First-principles data

Compound; Case; Functional; Remark; E_rel (refs. bulk P42/mnm rutile and free NH₃, 0 K) [meV per cation]
isolated slab of 10 cation layers cleaved from bulk rutile TiO₂ (P42/mnm) along the (001) plane; (2×2) cell, 2 NH₃(ads)/84 Å² on each side; LDA on r2SCAN+rVV10 geometries; "not checked against measurements; these methods wrongly put other TiO2 phases below rutile"; 265.5